orthorhombic SrCaSi(001) slab (space group Pnma), 9.1 Å thick film | DFT-PBE | ionization energy 2.5 eV
cubic titanium carbide(001) slab, 17.2 Å thick film | PET-OMAD-S (machine-learned potential) | γ_surf 2.0 J/m^2; vs observed: TiC (Fm-3m): mean surface energy = 1.19 J/m² (face)
orthorhombic CoNiSi2 (space group Pmc2_1) | DFT (LDA) | density of states within about 0.2 eV of the Fermi energy 0.344 states/eV per atom
orthorhombic MnFe2Pt3Ni6 (space group Pmm2) | vdW-DF-cx (remark: doubtful: it includes the strain energy of another functional's geometry) | formation energy -0.2 eV atom⁻¹
SnGe3 (space group P3m1), (11-20) surface, 8.3 Å film, hydrogen-capped | DFT-PBEsol | electron affinity (EA) 3.5 eV
orthorhombic Si2CGe (space group Pmn2_1) | PET-OMat-S (machine-learned potential) | mean atomic volume 15 Å3/atom
rhombohedral InGaMgO4 (space group R3m) | DFT-HSE06 | calculated energy gap 3.7 eV
beta-Sn (space group I41/amd), (100) surface, 5.9 Å film | DFT-PBE | density of states within about 0.2 eV of the Fermi energy 0.581 states/eV per atom
trigonal W3MoS7Se (space group P3m1) | DFT-PBE | calculated maximum gap around the Fermi energy 0.685 eV | calculated gap between the highest occupied and lowest unoccupied levels 0.685 eV
monoclinic SnPbSi4C3Ge3 (space group Cm) | PBEsol+D3(BJ) | density of states within about 0.4 eV of the Fermi energy 0.238 states/eV per atom
AgCrSeTe (space group R3m), (11-20) surface, 4.3 Å film | DFT-PBEsol | γ_surf 0.3 J/m^2
trigonal ordered In0.5Ga0.5As(11-20) slab (space group P3m1), 4.1 Å thick film | DFT-PBEsol | γ_surf 0.4 J/m^2
ZnSiN2 (space group R3m), (11-20) surface, 4.6 Å film | PBEsol+D3(BJ) | ionization energy 5.6 eV
O1-cobalt dioxide, ultrathin sheet, thickness 1 layer | PBE+D3(BJ) | nearest-neighbor distance averaged over all atoms 1.878 Å | vertical distance between the top and bottom atoms 1.889 Å | lattice parameter a 2.812 Å
BaPbHfZrO6 (space group Pmmm) | DFT-r2SCAN | mean bond length at the Zr site for 6-fold coordination 2.090 Å
orthorhombic IrPtGe2(100) slab (space group Pmn2_1), 5.5 Å thick film | DFT-PBEsol | density of states within about 0.4 eV of the Fermi energy 0.471 states/eV per atom